Computed values

Compound & Symmetry & Functional & Result \\
\hline
tetragonal ScZrN$_2$ & P4/mmm, tetragonal & DFT (r2SCAN) & relative width of the superconducting gap distribution on the Fermi surface in r2SCAN, with any spin-orbit coupling correction 158 %; intrinsic London penetration depth from r²SCAN, with any correction for spin-orbit coupling 35 nm; ξ$_{clean}$ (r²SCAN, incl. spin-orbit coupling correction, if any) 939 nm; λ⟨ω²⟩ (r2SCAN, with any SOC correction) 947 meV²; ω$_{log}$ 40.8 meV \\
orthorhombic V$_5$P$_2$N & Pbam, orthorhombic & DFT (r2SCAN) & relative width of the superconducting gap distribution on the Fermi surface in r2SCAN, with any spin-orbit coupling correction 100 %; intrinsic London penetration depth from r²SCAN, with any correction for spin-orbit coupling 126 nm; ξ$_{clean}$ (r²SCAN, incl. spin-orbit coupling correction, if any) 109 nm; λ⟨ω²⟩ (r2SCAN, with any SOC correction) 565 meV²; logarithmic average phonon frequency ω$_{log}$ in r2SCAN, including any spin-orbit correction 28.6 meV \\